{"formula": "CeRu2OsB2", "sg": "Cmmm", "xc": "r2SCAN+rVV10", "D_calc [g/cm^3]": 11.67, "formation energy with respect to competing phases [meV/atom]": 6, "cohesion energy [eV atom⁻¹]": 6.98, "DOS(EF) [per eV per atom]": 0.64}
{"formula": "tetragonal CaIrRuSi₂(001) surface", "sg": "I4̄m2, No. 119", "case": "different surface termination", "xc": "r²SCAN", "surface energy σ [J/m^2]": 1.3}
{"formula": "SnS with 10^18.4 sodium dopant atoms per cubic centimetre, synthesized at 300 °C with the anion share set to 1", "xc": "HSE (33% exact exchange) defect energies in mass action", "remark": "an upper limit", "base-10 logarithm of the compensating charge per cubic centimeter": 12}
{"formula": "tetragonal zirconium oxysulfide", "xc": "r2SCAN+D4", "magnetic moment [Bohr magnetons per atom]": 0.0}
{"formula": "Na5C2H3Cl5", "sg": "P2/m", "xc": "LDA", "V/N [Å³/atom]": 16}
{"formula": "TlNbOBr4", "sg": "C2", "xc": "r2SCAN+rVV10", "ΔEf [eV atom⁻¹]": -1.4}
{"formula": "CdI2-type magnesium iodide", "xc": "HSE06+D3", "magnetic moment [Bohr magnetons per atom]": 0.0}
{"formula": "hexagonal Ca₂CuMg₂P₃", "sg": "P6₃/mmc, No. 194", "xc": "HSE06", "theoretical energy band gap [eV]": 1.1}
{"formula": "aluminum-doped 4H-SiC with a doping concentration of 10^18.9 cm⁻³, grown at 1350 °C, an anion share of 1 and a hydrogen pressure of 10^−1 bar", "xc": "HSE06 defect energies in mass action", "remark": "hydrogen from H2 or its compound with the anion, whichever gives it the lower chemical potential", "log₁₀ of the hole density in cm⁻³": 17.74, "base-10 logarithm of the compensating charge per cubic centimeter": 14.41, "supersaturation of the dopant [eV]": -0.0274}
{"formula": "Os3Au/Os(0001) at −1.5% strain, 62 °C, 10000 Pa", "xc": "RPBE", "remark": "counted from water less hydrogen", "O adsorbate energy [eV]": -0.14}
{"formula": "HfO2: polar orthorhombic HfO2 with 1 La, 1 O, 1 Y and 2 H added, and 2 Hf removed, in charge state −2, structure 19bc73", "xc": "r²SCAN", "E_rel (start = 0) [eV]": -2.02}
{"formula": "germanium–silicon with 5% silicon content, grown at 700 °C and doped with gallium to 10^20.11 atoms/cm³", "xc": "VASP (PBEsol)", "log₁₀ of the hole density in cm⁻³": 20.11}